r²SCAN+rVV10 predicts that melt-quenched amorphous 67.5HfO2·18.3Al2O3·7.1TiO2·7.1ZrO2 (remark: a learned potential made the glass) has a harmonic heat capacity (100 K) of 0.133 J/(g K), a harmonic heat capacity (150 K) of 0.206 J/(g K), a harmonic heat capacity (200 K) of 0.266 J/(g K), a harmonic heat capacity (250 K) of 0.312 J/(g K), a harmonic heat capacity (300 K) of 0.347 J/(g K) and a harmonic heat capacity (400 K) of 0.393 J/(g K).

r²SCAN+rVV10 predicts that amorphous Ge87Si13 oxide (remark: a learned potential made the glass) has a harmonic heat capacity (500 K) of 0.639 J/(g K) and a harmonic heat capacity (600 K) of 0.669 J/(g K).